{"compound": "cubic PtGeTe", "space_group": "P2_13", "method": "DFT-PBEsol", "remark": "doubtful: the gap is so narrow that the bands may be inverted", "harmonic mean of the directional hole effective masses [m0]": 0.190}
{"compound": "monoclinic Ag2InGaO4", "space_group": "P2/c", "system": "2 + 2 superlattice", "method": "hybrid DFT (HSE06)", "remark": "doubtful", "harmonic mean of the directional hole effective masses [m0]": 1.131}
{"compound": "trigonal Ca2MgH6", "space_group": "P-3m1", "method": "DFT (r2SCAN)", "harmonic mean of the directional hole effective masses [m0]": 0.420}
{"compound": "orthorhombic Na2SiO3", "space_group": "Cmc2_1", "method": "hybrid DFT (HSE06)", "remark": "doubtful", "harmonic mean of the directional hole effective masses [m0]": 3.100}
{"compound": "monoclinic Sc2InAlN4", "space_group": "Pm", "method": "LAK", "remark": "doubtful", "harmonic mean of the directional hole effective masses [m0]": 1.209}
{"compound": "Pb2Sn4S4TeSe", "space_group": "Cm", "system": "1 + 1 superlattice", "method": "mBJ", "harmonic mean of the directional hole effective masses [m0]": 0.332}
{"compound": "CsKNbVN4", "space_group": "Pmm2", "system": "2 + 2 superlattice", "method": "DFT-PBEsol", "remark": "doubtful", "harmonic mean of the directional hole effective masses [m0]": 0.342}
{"compound": "BaSrGaNbO6", "space_group": "R-3m", "system": "2 + 2 superlattice", "method": "N12", "remark": "doubtful", "harmonic mean of the directional hole effective masses [m0]": 1.317}
{"compound": "monoclinic LiLa2AuO2TeS", "space_group": "Pm", "system": "2 + 2 superlattice", "method": "DFT (LDA)", "harmonic mean of the directional hole effective masses [m0]": 0.455}
{"compound": "tetragonal Zn4S2TeSe", "space_group": "I-4", "system": "1 + 1 superlattice", "method": "SCAN+rVV10", "harmonic mean of the directional hole effective masses [m0]": 0.363}
{"compound": "triclinic Ir2Sn2SeS", "space_group": "P-1", "system": "4 + 4 superlattice", "method": "hybrid DFT (HSE06)", "harmonic mean of the directional hole effective masses [m0]": 0.337}
{"compound": "InAl2GaAsPSb2", "space_group": "P1", "system": "2 + 2 superlattice", "method": "DFT (r2SCAN)", "harmonic mean of the directional hole effective masses [m0]": 0.182}
{"compound": "monoclinic CaMgSn2O6", "space_group": "C2/m", "system": "2 + 2 superlattice", "method": "hybrid DFT (HSE06)", "remark": "doubtful", "harmonic mean of the directional hole effective masses [m0]": 2.881}
{"compound": "trigonal Ba2H2O2BrCl", "space_group": "P3m1", "system": "2 + 2 superlattice", "method": "DFT-PBEsol", "remark": "doubtful", "harmonic mean of the directional hole effective masses [m0]": 4.964}
{"compound": "Yb4Bi2O", "space_group": "I4/mmm", "method": "DFT (r2SCAN)", "harmonic mean of the directional hole effective masses [m0]": 0.167}
{"compound": "trigonal SrPbH2O2ClBr", "space_group": "P3m1", "system": "1 + 1 superlattice", "method": "DFT (LDA)", "harmonic mean of the directional hole effective masses [m0]": 1.814}
{"compound": "trigonal Cs2Al2BiAsH2", "space_group": "P3m1", "system": "1 + 1 superlattice", "method": "DFT (r2SCAN)", "harmonic mean of the directional hole effective masses [m0]": 0.184}
{"compound": "trigonal BaMgPH", "space_group": "P3m1", "method": "DFT (LDA)", "harmonic mean of the directional hole effective masses [m0]": 0.496}
{"compound": "LiNbFePb", "space_group": "F-43m", "method": "DFT (r2SCAN)", "harmonic mean of the directional hole effective masses [m0]": 0.913}
{"compound": "Si2Ge2N4SO", "space_group": "Cm", "system": "1 + 1 superlattice", "method": "DFT-PBEsol", "harmonic mean of the directional hole effective masses [m0]": 2.034}
{"compound": "trigonal GdInO3", "space_group": "P3m1", "system": "1 + 1 superlattice", "method": "DFT (r2SCAN)", "harmonic mean of the directional hole effective masses [m0]": 0.985, "highest spin magnetic moment among all atomic sites [μ_B]": 6.748}
{"compound": "Sr2Y2O4IBr", "space_group": "P4mm", "system": "1 + 1 superlattice", "method": "vdW-DF2", "harmonic mean of the directional hole effective masses [m0]": 2.740}
{"compound": "orthorhombic InGaP2", "space_group": "Cmmm", "system": "1 + 1 superlattice", "method": "DFT-PBEsol", "harmonic mean of the directional hole effective masses [m0]": 0.202}
{"compound": "rhombohedral CsScO2", "space_group": "R-3m", "method": "LDA (VWN)", "harmonic mean of the directional hole effective masses [m0]": 0.974}
{"compound": "trigonal SrCaAg2AsP", "space_group": "P3m1", "system": "1 + 1 superlattice", "method": "HSEsol", "harmonic mean of the directional hole effective masses [m0]": 0.096}
{"compound": "orthorhombic Sr2SiGeO6", "space_group": "Pmma", "system": "2 + 2 superlattice", "method": "SCAN", "harmonic mean of the directional hole effective masses [m0]": 1.127, "median photon energy hν for optical transitions [eV]": 11.24}
{"compound": "trigonal CsAlAsH", "space_group": "P3m1", "method": "HISS", "remark": "doubtful", "harmonic mean of the directional hole effective masses [m0]": 0.487}
{"compound": "AgAlCl3I", "space_group": "P1", "method": "DFT (r2SCAN)", "remark": "doubtful", "harmonic mean of the directional hole effective masses [m0]": 2.123}
{"compound": "wurtzite MgS", "space_group": "P63mc", "method": "TASK", "harmonic mean of the directional hole effective masses [m0]": 0.875}
{"compound": "Ba2ZrTiO6", "space_group": "P4/mmm", "system": "1 + 1 superlattice", "method": "DFT (r2SCAN)", "remark": "doubtful", "harmonic mean of the directional hole effective masses [m0]": 1.299}
{"compound": "tetragonal Zn2Cd2S2SeTe", "space_group": "P-4", "system": "2 + 2 superlattice", "method": "DFT-PBEsol", "harmonic mean of the directional hole effective masses [m0]": 0.251, "median photon energy hν for optical transitions [eV]": 4.898}
{"compound": "monoclinic Mg2SiGeO6", "space_group": "C2/m", "system": "1 + 1 superlattice", "method": "DFT-PBEsol", "remark": "doubtful", "harmonic mean of the directional hole effective masses [m0]": 2.017}